Simulation summary

crystal	space group	system	functional	remark	result
fourth intermediate in the aqueous cleavage of the Si-N bond of Si(CH3)(NH2)2-NHSiH3 (a cluster model of SiCN) by H2F3⁻	-	3 further explicit waters, etchant at 1 mol/L, associative path; at this point: adduct	ωB97M-V/SMD//B3LYP-D4	-	WBI(Si–N_leaving) 0.46; partial charge on the central Si from IAO population analysis 1.73 e; leaving-nitrogen IAO charge -0.97 e
Mg at the (112̄1)[11̄00] symmetric tilt grain boundary in hcp Ru	-	occupying Ru lattice sites, 1.19 solutes per nm²	r²SCAN	-	minimum Mg-Ru internuclear distance 2.57 Å; net Bader charge of the Mg solute atom 1.59 e; change in grain boundary normal expansion with respect to the clean boundary 0.01 Å
C-type yttria	-	substitutional N impurity at the O site neighboring a substitutional N impurity at the O site, charge -1, spin 1/2, about C2 symmetry, nucleus: Y with 1 N at 2.29 Å and 5 O at 2.29 to 2.34 Å, 2.29 Å from the atom with the most spin, mean of 2 alike	DD-PBE0 on HSE06 geometries	this charge is never the stable one; the isotropic part lacks core polarization	⁸⁹Y isotropic hyperfine coupling constant 3.18 MHz; anisotropic ⁸⁹Y hyperfine parameter b (A∥ = a + 2b) -0.28 MHz
a rearranged form of α-cristobalite SiO2(101) with NH2, after adsorbing 4.9 HF per nm²	-	1.63 nm² cell	RPBE//r²SCAN+rVV10	the surface is metastable, as it has a lower form	ΔV_vac relative to the unmodified surface, referenced to the bulk-like potential in the slab interior -0.07 eV
luzonite Ga₀.₇₅Al₀.₂₅As	P4̄3m, No. 215	substitutional Ni impurity at the Al site, chemically ordered alloy	r²SCAN with HSE06 band edges	this method missed its lab check on levels	ZPL of the conduction-band-to-defect transition (initial charge state 0) 1.08 eV; structural relaxation energy after a defect of charge 0 captures an electron 0.16 eV; mean energy of the phonons coupled to electron capture by a center of charge 0 22 meV; S (Huang–Rhys, lower bound) for e⁻ capture at q = 0 7.5; classical ΔE_b for nonradiative electron capture at charge 0 1.31 eV; emission FWHM at 300 K for electron capture in charge state 0 0.22 eV
Br adsorbed on clean GaAs(110), coverage 1.5 nm⁻²	-	1.35 nm² surface cell	r²SCAN+rVV10	from a provisional projection	average Br–As ICOHP of added Br bonded to 1 As -4.65 eV; average Br–As ICOBI of added Br atoms coordinated to 1 As 0.86
wurtzite-phase ZnO (0001) layer between two grounded W-terminated WN (0001) contacts	-	8 cation planes thick, NiAs-type WN strained to fit the film, single domain	PBEsol on r²SCAN+rVV10 geometries	the same calculation in HSE06 missed its lab check; an interface reacted; carriers spilled into the film in r2SCAN+rVV10, so barriers and fields reflect a pinned band edge, not the interface	Schottky barrier for electrons Φ_Bn (P away from the contact) -0.03 eV; electron injection barrier at the electrode to which the polarization points -1.37 eV; hole SBH at the interface on the tail side of the polarization vector 0.75 eV; hole barrier Φ_h at the interface with positive bound polarization charge 2.09 eV
Y solute at the Σ5(310)[001] STGB in fcc Cu	-	0.81 nm² per solute atom	r²SCAN	not checked against measurements	surface segregation energy from a substitutional site in bulk Cu, solute at its most stable site on either fracture surface (negative if bound) -2.00 eV
H interstitial near the interface of a-SiO₂ and the (010) face of β-phase Ga₂O₃	-	1.6 Å inside a-SiO₂ from interface 2, coordinated by 1 O (q = +1) or 1 Ga (q = -1)	HSE	one site in one model; a metastable level; the H stays a proton, with its electrons on the stack's own atoms; its depth differs with its charge; this method missed its lab check; includes rebonding	vertical level above valence band of β-Ga2O3 (charge 0 to -1) 5.08 eV; Franck-Condon shift in the final state of the 0 → -1 charge transition 1.93 eV; total mass-weighted displacement, 0/-1 10.3 amu^½ Å
amorphous Ga-Zn oxide (Ga:Zn = 1:2)	-	O atom (bonded to 1 Ga and 2 Zn; 3.69 Å from the defect) at an O vacancy (charge +2; the missing O was bonded to 1 Ga and 2 Zn; nearest metals Zn at 1.7 Å, Ga at 2.6 Å, Zn at 3.1 Å, Zn at 3.2 Å and Ga at 3.3 Å)	HSE06 on r²SCAN geometries	such values missed their lab check; a learned potential made the glass	¹⁷O C_Q 4.95 MHz
single F-for-O substitution in an amorphous oxide with cation composition In:Ga:Zn = 2:1:1	-	Q = +1, fluoride ion, CN = 2, F–Zn/F–In distances 1.98/2.18 Å	r²SCAN	a learned potential made the glass	ω_max of the defect (harmonic, host fixed) 416 cm-1; q_Bader of that F -0.80 e
hexagonal cobalt	P6₃/mmc, No. 194	cleavage along a (0001) plane doped with Pt at Co sites, 4.78 Pt atoms/nm² (1 per 4 primitive surface cells), charge-neutral supercell, cleaved between atomic layers 1.98 Å apart	GGA-PBEsol	not checked against measurements	relaxed W_sep (total for the two surfaces) 4.61 J m⁻²
anatase TiO₂ (I41/amd) with a 6.25% Zr fraction on the Ti sublattice (1.8×10²¹ cm⁻³)	-	without spin-orbit coupling, periodic arrangement of neutral dopant atoms, undoped bulk r2SCAN cell dimensions	HSE06 on r²SCAN geometries	not checked against measurements	ratio of doped to pristine conduction band velocity where E_F would lie with one electron per dopant, corrected for the array's zone folding 1.02; spectral weight of the unfolded conduction band at the level corresponding to one electron per dopant 94 %; proportion of conduction-band wavefunction weight on Zr sites at E_F assuming one electron per dopant 0.7 %; projection of the pristine host conduction band onto the atom the dopant replaces, at the Fermi energy assuming one electron per dopant 6.0 %
sapphire (aluminum oxide)	-	substitutional C impurity at the O site neighboring a substitutional Ca impurity at the Al site, charge +1, atom: C with 2 O at 1.51 to 1.56 Å, 2 Al at 1.92 to 1.93 Å and 1 Ca at 2.46 Å, part of the defect	PBEsol ΔSCF on r²SCAN geometries	such values missed their lab check; less sure, as charge may have moved towards the hole	C 1s XPS chemical shift vs. C on the Al site (q = +1) -5.38 eV
one fluorine atom introduced into the amorphous Cu₅₀Ta₅₀ structure	-	in one cell, at the highest saddle of the easiest endless path, with nearby atoms Cu 2.05, Ta 2.06, Cu 2.38 Å away, without zero-point energy	PBEsol on rescaled r²SCAN geometries	not checked against measurements; for H in metallic glasses such barriers are mostly above the measured ones; a learned potential made the glass	activation energy Q_p for permeation from gaseous F₂ on a per-atom basis -0.81 eV; activation energy for diffusion Q_d 1.22 eV
zincblende zinc sulphide	-	antisite S on the Zn sublattice, charge-state-specific ground-state geometry	HSE	not checked against measurements	relaxation volume in charge state +1 with the Fermi level at the valence band maximum 16.3 Å3; relaxation volume ΔV_rel of the +1 charge state, Fermi energy at the conduction band edge 26.4 Å3; biaxial strain coefficient of the defect formation energy ((001) plane, tensile positive), lowest value over all orientations, charge state +1, Fermi energy at the valence-band edge -86 meV/%; largest (most positive) strain derivative of the formation energy among defect orientations, (001) biaxial tension, charge state +1, Fermi level at the valence band maximum -17 meV/%; rate of change of the formation energy with uniaxial-stress tensile strain along [110], q = +1, Fermi energy at the valence band edge, lowest value over orientations -50 meV/%; strain coefficient of the formation energy (tension positive) for uniaxial loading along [110] with free lateral relaxation, most positive over orientations, charge +1, Fermi level at E_V 33 meV/%